DFT results

Cs6OBr4 [R-3c], +1.6% biaxial strain in the (0001) plane, other dimensions held by PBEsol+D3(BJ) => computed minimum direct energy gap 1.782 eV